Calculated properties

Si: the Si(001) surface with 1 Cl, 2 F and 1 H added, structure 96e70d was studied in PBEsol, where its total energy change from the initial state equals -1.17 eV.